## Cu₄Lu₃Si₄ in Immm, No. 71
r2SCAN results
crystallographic density D_x: 8.51 g cm⁻³
decomposition energy (negative if stable): -23 meV atom⁻¹
cohesive energy: 4.95 eV/atom
DOS(E_F): 0.20 per eV per atom

## CaMnO₃ (calcium manganese oxide) in Pnma, No. 62
r2SCAN results
crystallographic density D_x: 4.64 g cm⁻³
decomposition energy (negative if stable): 5 meV atom⁻¹
cohesive energy: 5.39 eV/atom

## SnHf₃ in I4/mmm, No. 139
r2SCAN results
crystallographic density D_x: 12.52 g cm⁻³
decomposition energy (negative if stable): 16 meV atom⁻¹
cohesive energy: 5.90 eV/atom
DOS(E_F): 0.56 per eV per atom

## Re₄PrSi₂ in Cmmm, No. 65
r2SCAN results
crystallographic density D_x: 12.97 g cm⁻³
decomposition energy (negative if stable): 10 meV atom⁻¹
DOS(E_F): 0.61 per eV per atom

## Ti2Ta5 in I4/mmm
r2SCAN results
crystallographic density D_x: 13.24 g cm⁻³
decomposition energy (negative if stable): 51 meV atom⁻¹
cohesive energy: 6.98 eV/atom
DOS(E_F): 1.30 per eV per atom

## PtTe₂ (platinum ditelluride) in P-3m1, No. 164
optB86b-vdW results
crystallographic density D_x: 9.96 g cm⁻³
decomposition energy (negative if stable): -72 meV atom⁻¹
DOS(E_F): 0.46 per eV per atom
expt.: density = 9.8 g/cm³ (CdI2 type, single crystal, slightly Pt-deficient, trace S, hydrostatic weighing)

## KCuSe2 in Pnma
rev-vdW-DF2 results
crystallographic density D_x: 4.56 g cm⁻³
decomposition energy (negative if stable): 63 meV atom⁻¹
DOS(E_F): 0.25 per eV per atom

## CdHgPCl in Pmma, No. 51
r2SCAN+rVV10 results
crystallographic density D_x: 5.74 g cm⁻³
decomposition energy (negative if stable): 52 meV atom⁻¹
cohesive energy: 2.29 eV/atom

## Sc2SnO5 in Cmc21
r2SCAN results
crystallographic density D_x: 4.50 g cm⁻³
decomposition energy (negative if stable): 44 meV atom⁻¹
cohesive energy: 6.23 eV/atom

## CuNpTe2 in P21/c
r2SCAN results
crystallographic density D_x: 8.51 g cm⁻³
cohesive energy: 4.12 eV/atom

## RuCo₃Sc₄ in P4/mmm, No. 123
r2SCAN results
crystallographic density D_x: 6.03 g cm⁻³
decomposition energy (negative if stable): 4 meV atom⁻¹
cohesive energy: 4.93 eV/atom
DOS(E_F): 0.36 per eV per atom

## Lu2Ru in I4/mcm
r2SCAN results
crystallographic density D_x: 11.16 g cm⁻³
decomposition energy (negative if stable): 26 meV atom⁻¹
cohesive energy: 5.40 eV/atom
DOS(E_F): 0.49 per eV per atom

## CoCO₃ (cobaltous carbonate) in R-3c, No. 167
r2SCAN results
crystallographic density D_x: 4.27 g cm⁻³
decomposition energy (negative if stable): -64 meV atom⁻¹
cohesive energy: 5.56 eV/atom
expt.: density = 4.13 g/cm³ (sphaerocobaltite)

## Sc₃Th₅ in Cmmm, No. 65
r2SCAN results
crystallographic density D_x: 9.05 g cm⁻³
decomposition energy (negative if stable): 55 meV atom⁻¹
cohesive energy: 5.17 eV/atom
DOS(E_F): 1.30 per eV per atom

## NbTi₅C₃ in C2/m, No. 12
r2SCAN results
crystallographic density D_x: 5.10 g cm⁻³
decomposition energy (negative if stable): 42 meV atom⁻¹
cohesive energy: 6.57 eV/atom
DOS(E_F): 0.56 per eV per atom

## Bi₂Y₃Se in P-3m1, No. 164
r2SCAN results
crystallographic density D_x: 7.31 g cm⁻³
decomposition energy (negative if stable): 19 meV atom⁻¹
cohesive energy: 4.65 eV/atom
DOS(E_F): 0.29 per eV per atom

## MgTaB4 in P6/mmm
r2SCAN results
crystallographic density D_x: 7.35 g cm⁻³
decomposition energy (negative if stable): 36 meV atom⁻¹
cohesive energy: 6.25 eV/atom
DOS(E_F): 0.28 per eV per atom

## La2SiN3 in Cmce
HSEsol results
crystallographic density D_x: 6.67 g cm⁻³
decomposition energy (negative if stable): 25 meV atom⁻¹

## larnite (calcium orthosilicate)
r2SCAN results
crystallographic density D_x: 3.33 g cm⁻³
decomposition energy (negative if stable): 14 meV atom⁻¹
cohesive energy: 6.20 eV/atom
expt.: density = 3.28 g/cm³ (monoclinic (belite))

## CF-type calcium monoaluminate
r2SCAN results
crystallographic density D_x: 4.00 g cm⁻³
decomposition energy (negative if stable): 32 meV atom⁻¹
cohesive energy: 6.24 eV/atom
expt.: CaAl2O4 (monoclinic, P21/c): density = 2.95 g/cm³

## ThBa₆O₈ in Fm-3m, No. 225
r2SCAN results
crystallographic density D_x: 5.93 g cm⁻³
decomposition energy (negative if stable): 32 meV atom⁻¹
cohesive energy: 5.75 eV/atom

## GeSb2Se4 in R3m
vdW-DF-cx results
crystallographic density D_x: 5.94 g cm⁻³
decomposition energy (negative if stable): 19 meV atom⁻¹

## ilmenite-type silver metaantimonate
r2SCAN results
crystallographic density D_x: 6.67 g cm⁻³
decomposition energy (negative if stable): 19 meV atom⁻¹
cohesive energy: 3.92 eV/atom

## BiErTe₃ in R3m, No. 160
r2SCANh results
crystallographic density D_x: 7.20 g cm⁻³
decomposition energy (negative if stable): 27 meV atom⁻¹